Calculated properties

orthorhombic InSc2YN4 [Pmmm] by PET-OMAD-S (machine-learned potential) => formation energy per atom -1.41 eV atom⁻¹
tetragonal InRu2Y3 [P4/mmm], (110) in-plane biaxial strain of -1% by BEEF-vdW => DOS near EF (about ±0.2 eV) 0.554 states/eV per atom, total energy per atom referenced to zero strain 1.943 meV per atom, direction-averaged in-plane stress σip (positive for tension) -1.325 GPa
rhombohedral VLa2CdO6 [R-3] by r²SCAN+D3(BJ) => total magnetic moment per atom 0.10 μB/atom
tetragonal GaIn5Sb6 [P-4m2] by r2SCAN (remark: doubtful) => c-axis lattice thermal conductivity at 300 K 8.707 W/m-K
LiH2I [P21/m] by HSE06+D3 (remark: doubtful) => calculated bandgap 5.73 eV
orthorhombic NbTaCN [Pmm2], lattice fixed to that of TaWCN by r2SCAN => electrical resistivity at 300 K 20.6 μΩ-cm
K2MgH3F [Immm], +1% biaxial strain in the (001) plane by PBEsol => total energy per atom referenced to zero strain 0.657 meV per atom, direction-averaged in-plane stress σip (positive for tension) 0.671 GPa
rhombohedral WSn2MgO6 [R3] by HSE06 (remark: doubtful) => calculated bandgap 2.83 eV
monoclinic ZnSr2Ge3 [Cm] by PBEsol => incompressibility 47 GPa
hexagonal Ti3TaCN3 [P-6m2] by r2SCAN (remark: doubtful) => DOS near EF (about ±0.2 eV) 0.468 states/eV per atom
cubic Mg6GeO8 [Fm-3m], at a pressure of 12 GPa by PBEsol => mean atomic volume 9.2 Å³/atom
NbSi5C6 [P3m1] by PBEsol (remark: without LO-TO splitting) => ω_max(Γ) 870 cm⁻¹
trigonal Zn2Cu2CaBa [P-3m1], lattice fixed to that of BaCaAg2Zn2 by PBEsol => lowest Γ-point phonon frequency excluding acoustic modes (imaginary reported as negative) 44.21 cm⁻¹
monoclinic ZnSn2Pb3Te6 [C2/m] by MACE-MPA-0 (machine-learned potential) => shear modulus (VRH average) 16.54 GPa, VRH-averaged elastic modulus E 41.33 GPa, Poisson's ratio (Hill) 0.250, polycrystalline longitudinal elastic wave velocity vl 2.637 km s⁻¹, isotropic aggregate VS 1.523 km s⁻¹, Debye temperature from elastic wave velocities 157.2 K
Ni4TeS3 [Pm], +0.75% uniaxial strain along [100] by r²SCAN+rVV10 => unit-cell parameter a 6.307 Å, unit-cell edge length b 3.615 Å, unit-cell parameter c 6.384 Å, crystallographic density Dx 5.561 g cm⁻³, mean NN distance 2.202 Å, shortest Te–X distance (X in the first shell) 2.445 Å
rhombohedral IrCo3Sb4Te4 [R3] by vdW-DF3-opt1 (remark: doubtful: the gap is so narrow that the bands may be inverted) => reciprocal of the direction-averaged inverse hole effective mass 0.302 m_e